{"compound": "Sc3RuAl2 intermetallic", "space_group": "#123", "system": "neutral scandium-on-aluminum antisite defect (ScAl), 24-atom cell", "method": "HSE03", "DOS within ~0.4 eV of EF [states/eV per atom]": 0.406}
{"compound": "MgGeNb2O8", "space_group": "Cm", "system": "neutral O vacancy (site 2 of 8), 36-atom cell", "method": "HSE06", "mean outward NN displacement Δr around the defect [Å]": -0.058, "displacement d_max of the most displaced host atom [Å]": 0.289}
{"compound": "hafnium niobium molybdenum carbide (HfNb2MoC4)", "space_group": "#12", "method": "PBEsol+DMFT", "maximum dynamically screened moment of a d shell in the paramagnetic state [μB]": 0.120, "maximum equal-time d-shell moment [μB]": 1.741, "m*/m_band": 1.073}
{"compound": "NbPd intermetallic", "system": "(101) slab, about 9 Å thick ({111} on the underlying cubic axes)", "method": "SCAN+rVV10", "DOS within ~0.2 eV of EF [states/eV per atom]": 0.917}
{"compound": "calcium cobalt antimonide (CaCoSb2)", "space_group": "#129", "system": "gold atom occupying a cobalt lattice site (AuCo), 1 in 8", "method": "r2SCAN+rVV10", "spin polarisation of the electronic states near the Fermi level [%]": -6.06, "maximum atom-resolved spin moment [μB]": 1.455}
{"compound": "Hf3ZrBi2P2", "space_group": "P3m1", "system": "(11-20) surface, 3.8 Å film", "method": "HSE06", "remark": "doubtful: it includes the strain energy of another functional's geometry", "surface energy per unit area [J m-2]": 1.07}
{"compound": "Pb3CdSSe3", "system": "sheet", "method": "PBEsol", "remark": "doubtful", "E_vac − E_VBM [eV]": 4.59}
{"compound": "Ir8Pt intermetallic", "space_group": "#139", "system": "(101) face, 3.5 Å film", "method": "r2SCAN", "DOS within ~0.2 eV of EF [states/eV per atom]": 1.303}
{"compound": "LiNbFeSn intermetallic", "space_group": "#216", "method": "PBEsol", "volume per atom [Å^3/atom]": 14.1}
{"compound": "YSc4Pd5 intermetallic", "space_group": "#123", "system": "(101) face, 9.8 Å film", "method": "r2SCAN", "workfunction [eV]": 3.62}
{"compound": "Zr4CuGa", "space_group": "P4/mcc", "method": "PBEsol", "volume per atom [Å^3/atom]": 19.0}
{"compound": "La3Ga intermetallic", "space_group": "#194", "method": "WC", "DOS within ~0.4 eV of EF [states/eV per atom]": 1.123}